Computed values

the reaction RhCl(CO)2* + O* → RhCl(CO)* + CO2* on Rh(111) precovered with 9.9 O per nm², 1.01 nm² cell by harmonic transition-state theory on optB88-vdW//rev-vdW-DF2 (remark: the same calculation in rev-vdW-DF2 missed its lab check on clean surfaces' barriers; the layer rearranges into a higher form than its reference, and a lower one may exist; the search may have missed a lower arrangement of the layer; the barrier may be too low, as DFT didn't follow the whole path; DFT didn't follow the whole path; may be too fast, as any rise to the separated fragments isn't counted) → common logarithm of the rate constant of the forward reaction in s⁻¹ per site, at 200 °C and unit coverages 1.2, common logarithm of the rate constant of the forward reaction in s⁻¹ per site, at 300 °C and unit coverages 3.3, common logarithm of the rate constant of the forward reaction in s⁻¹ per site, at 400 °C and unit coverages 4.8
reaction Me-amd* → CH3NC(CH3)NCH2* + H* on Ru(10-11), Me-amd: N,N'-dimethylacetamidinate by harmonic transition-state theory on rev-vdW-DF2 (remark: this method missed its lab check on barriers) → log10(k_f/s⁻¹) at 200 °C 7.1, log10(k_f/s⁻¹) at 300 °C 8.1, log10(k_f/s⁻¹) at 400 °C 8.8, log10 of the site-normalized backward rate constant in s⁻¹ at unit coverages, 300 °C 2.9
formation of cyclo[CH2CHCHCHCHCH]* and H* from 1,3-cyclohexadiene adsorbed on Ir(211), chd: 1,3-cyclohexadiene by harmonic transition-state theory on r²SCAN+rVV10//rev-vdW-DF2 (remark: the same calculation in rev-vdW-DF2 missed its lab check on barriers) → log10(k_f/s⁻¹) at 200 °C 8.9, log10(k_f/s⁻¹) at 300 °C 9.6, log10(k_f/s⁻¹) at 400 °C 10.1, log10 of the site-normalized backward rate constant in s⁻¹ at unit coverages, 300 °C 3.6, base-10 logarithm of the reactive sticking coefficient at 300 °C 0.0
H loss from cyclo[C(CHCH)CHCHCHCH]* to the surface, giving cyclo[C(CHC)CHCHCHCH]* + H*, on Ni(111) by harmonic transition-state theory on optB88-vdW//rev-vdW-DF2 (remark: the same calculation in rev-vdW-DF2 missed its lab check on barriers) → log10(k_f/s⁻¹) at 200 °C 7.7, log10(k_f/s⁻¹) at 300 °C 8.7, log10(k_f/s⁻¹) at 400 °C 9.4, log10 of the site-normalized backward rate constant in s⁻¹ at unit coverages, 300 °C 8.0
reaction MoHCp(CO)* → MoCp(CO)* + H* on Mo(110) by harmonic transition-state theory on r²SCAN+rVV10//rev-vdW-DF2 (remark: the same calculation in rev-vdW-DF2 missed its lab check on barriers) → log10(k_f/s⁻¹) at 200 °C 9.1, log10(k_f/s⁻¹) at 300 °C 9.8, log10(k_f/s⁻¹) at 400 °C 10.4
I atom transfer from adsorbed SiClI to the Si-terminated (112) surface of tetragonal MoSi2, leaving SiCl* by harmonic transition-state theory on RPBE//rev-vdW-DF2 → log10(k_f/s⁻¹) at 200 °C 11.5, log10(k_f/s⁻¹) at 300 °C 11.6, log10(k_f/s⁻¹) at 400 °C 11.7
SiI3CH3* → SiI2CH3* + I* on C49 TiSi2(021) (Si-terminated, a < c < b setting) by harmonic transition-state theory on r²SCAN+rVV10//rev-vdW-DF2 (remark: the same calculation in rev-vdW-DF2 missed its lab check on barriers) → log10(k_f/s⁻¹) at 200 °C 11.4, log10(k_f/s⁻¹) at 300 °C 11.6, log10(k_f/s⁻¹) at 400 °C 11.7, log10 of the site-normalized backward rate constant in s⁻¹ at unit coverages, 300 °C -2.6, base-10 logarithm of the reactive sticking coefficient at 300 °C -1.5
the reaction AlH2(N(CH3)2)* → AlH(N(CH3)2)* + H* on Al-terminated Al3Ta(110) by harmonic transition-state theory on RPBE//rev-vdW-DF2 → log10(k_f/s⁻¹) at 200 °C 7.4, log10(k_f/s⁻¹) at 300 °C 8.6, log10(k_f/s⁻¹) at 400 °C 9.4, base-10 logarithm of the reactive sticking coefficient at 300 °C 0.0
the reaction CoF2* → CoF* + F* on Co/Si-terminated CoSi(100) by harmonic transition-state theory on rev-vdW-DF2 (remark: this method missed its lab check on barriers; no saddle, as the path falls straight to the products) → log10(k_f/s⁻¹) at 200 °C 12.6, log10(k_f/s⁻¹) at 300 °C 12.6, log10(k_f/s⁻¹) at 400 °C 12.6, log10 of the site-normalized backward rate constant in s⁻¹ at unit coverages, 300 °C 7.9